Calculated properties

Y3CuIn5 (space group P-62m) | r²SCAN | plasma energy ħω_p: 3.18 eV | rms Fermi velocity ⟨v_F²⟩^(1/2): 4.77 ×10⁵ m/s | ρ0λ product: 24.7 ×10⁻¹⁶ Ω m² | min. plasma freq.: 2.50 eV | Drude plasma energy (maximum over directions): 3.47 eV | electrical resistivity times electron mean free path (ρ·λ) for transport along the best axis: 21.9 ×10⁻¹⁶ Ω m²
MnAl10 (space group Fd-3m) | r²SCAN | plasma energy ħω_p: 3.00 eV | rms Fermi velocity ⟨v_F²⟩^(1/2): 4.04 ×10⁵ m/s | ρ0λ product: 25.0 ×10⁻¹⁶ Ω m² | spin polarisation of the current: 21 %
CaLa5N6 (space group C2/m) | r²SCAN | plasma energy ħω_p: 2.52 eV | rms Fermi velocity ⟨v_F²⟩^(1/2): 4.77 ×10⁵ m/s | ρ0λ product: 39.2 ×10⁻¹⁶ Ω m² | min. plasma freq.: 0.40 eV | Drude plasma energy (maximum over directions): 4.33 eV | electrical resistivity times electron mean free path (ρ·λ) for transport along the best axis: 13.7 ×10⁻¹⁶ Ω m²
YPd4Si2 (space group P4_2/mnm) | r²SCAN | plasma energy ħω_p: 4.07 eV | rms Fermi velocity ⟨v_F²⟩^(1/2): 4.94 ×10⁵ m/s | ρ0λ product: 15.9 ×10⁻¹⁶ Ω m² | min. plasma freq.: 3.73 eV | Drude plasma energy (maximum over directions): 4.68 eV | electrical resistivity times electron mean free path (ρ·λ) for transport along the best axis: 13.3 ×10⁻¹⁶ Ω m²
La2Pt3AgAs4 (space group P-4m2) | r²SCAN | plasma energy ħω_p: 3.41 eV | rms Fermi velocity ⟨v_F²⟩^(1/2): 5.80 ×10⁵ m/s | ρ0λ product: 26.3 ×10⁻¹⁶ Ω m² | min. plasma freq.: 2.41 eV | Drude plasma energy (maximum over directions): 3.81 eV | electrical resistivity times electron mean free path (ρ·λ) for transport along the best axis: 21.0 ×10⁻¹⁶ Ω m²
CuAg14Ge (space group Amm2) | r²SCAN | plasma energy ħω_p: 6.13 eV | rms Fermi velocity ⟨v_F²⟩^(1/2): 9.10 ×10⁵ m/s | ρ0λ product: 13.0 ×10⁻¹⁶ Ω m² | min. plasma freq.: 5.89 eV | Drude plasma energy (maximum over directions): 6.35 eV | electrical resistivity times electron mean free path (ρ·λ) for transport along the best axis: 12.4 ×10⁻¹⁶ Ω m²
Ca2ScAlO (space group P4/mmm) | r²SCAN | plasma energy ħω_p: 1.06 eV | rms Fermi velocity ⟨v_F²⟩^(1/2): 2.06 ×10⁵ m/s | ρ0λ product: 99.5 ×10⁻¹⁶ Ω m² | min. plasma freq.: 0.95 eV | Drude plasma energy (maximum over directions): 1.11 eV | electrical resistivity times electron mean free path (ρ·λ) for transport along the best axis: 94.9 ×10⁻¹⁶ Ω m²
UPd2Ge2 (space group I4/mmm) | r²SCAN | plasma energy ħω_p: 3.25 eV | rms Fermi velocity ⟨v_F²⟩^(1/2): 3.41 ×10⁵ m/s | ρ0λ product: 16.8 ×10⁻¹⁶ Ω m² | min. plasma freq.: 3.00 eV | Drude plasma energy (maximum over directions): 3.70 eV | electrical resistivity times electron mean free path (ρ·λ) for transport along the best axis: 13.8 ×10⁻¹⁶ Ω m²
La2MnNi9 (space group Cmmm) | r²SCAN | plasma energy ħω_p: 3.41 eV | rms Fermi velocity ⟨v_F²⟩^(1/2): 3.17 ×10⁵ m/s | ρ0λ product: 15.4 ×10⁻¹⁶ Ω m² | min. plasma freq.: 3.19 eV | Drude plasma energy (maximum over directions): 3.53 eV | electrical resistivity times electron mean free path (ρ·λ) for transport along the best axis: 13.9 ×10⁻¹⁶ Ω m²
La2MnPt3Ga4 (space group P-4m2) | r²SCAN | plasma energy ħω_p: 3.13 eV | rms Fermi velocity ⟨v_F²⟩^(1/2): 3.45 ×10⁵ m/s | ρ0λ product: 19.6 ×10⁻¹⁶ Ω m² | min. plasma freq.: 2.03 eV | Drude plasma energy (maximum over directions): 3.55 eV | electrical resistivity times electron mean free path (ρ·λ) for transport along the best axis: 15.4 ×10⁻¹⁶ Ω m²
V12CrGa3 (space group Pmmm) | r²SCAN | plasma energy ħω_p: 2.33 eV | rms Fermi velocity ⟨v_F²⟩^(1/2): 1.88 ×10⁵ m/s | ρ0λ product: 18.8 ×10⁻¹⁶ Ω m² | min. plasma freq.: 2.12 eV | Drude plasma energy (maximum over directions): 2.44 eV | electrical resistivity times electron mean free path (ρ·λ) for transport along the best axis: 17.3 ×10⁻¹⁶ Ω m²
BiSnSe3 (space group P2_1/m) | r2SCAN+rVV10 | plasma energy ħω_p: 2.11 eV | rms Fermi velocity ⟨v_F²⟩^(1/2): 3.92 ×10⁵ m/s | ρ0λ product: 46.1 ×10⁻¹⁶ Ω m² | min. plasma freq.: 1.28 eV | Drude plasma energy (maximum over directions): 2.65 eV | electrical resistivity times electron mean free path (ρ·λ) for transport along the best axis: 29.7 ×10⁻¹⁶ Ω m²
Y3Mn2N6 (space group I4/mmm) | r²SCAN | plasma energy ħω_p: 3.26 eV | rms Fermi velocity ⟨v_F²⟩^(1/2): 4.42 ×10⁵ m/s | ρ0λ product: 21.9 ×10⁻¹⁶ Ω m² | min. plasma freq.: 0.25 eV | Drude plasma energy (maximum over directions): 3.99 eV | electrical resistivity times electron mean free path (ρ·λ) for transport along the best axis: 14.6 ×10⁻¹⁶ Ω m²
PtTi6N4 (space group Cmcm) | r²SCAN | plasma energy ħω_p: 3.10 eV | rms Fermi velocity ⟨v_F²⟩^(1/2): 3.07 ×10⁵ m/s | ρ0λ product: 17.8 ×10⁻¹⁶ Ω m² | min. plasma freq.: 2.04 eV | Drude plasma energy (maximum over directions): 4.18 eV | electrical resistivity times electron mean free path (ρ·λ) for transport along the best axis: 10.7 ×10⁻¹⁶ Ω m²
La3Rh4P4 (space group Immm) | r²SCAN | plasma energy ħω_p: 2.31 eV | rms Fermi velocity ⟨v_F²⟩^(1/2): 3.22 ×10⁵ m/s | ρ0λ product: 33.5 ×10⁻¹⁶ Ω m² | min. plasma freq.: 2.15 eV | Drude plasma energy (maximum over directions): 2.42 eV | electrical resistivity times electron mean free path (ρ·λ) for transport along the best axis: 28.2 ×10⁻¹⁶ Ω m²
MgZr3Rh2 (space group P4mm) | r²SCAN | plasma energy ħω_p: 2.77 eV | rms Fermi velocity ⟨v_F²⟩^(1/2): 3.25 ×10⁵ m/s | ρ0λ product: 22.1 ×10⁻¹⁶ Ω m² | min. plasma freq.: 2.06 eV | Drude plasma energy (maximum over directions): 3.06 eV | electrical resistivity times electron mean free path (ρ·λ) for transport along the best axis: 18.5 ×10⁻¹⁶ Ω m²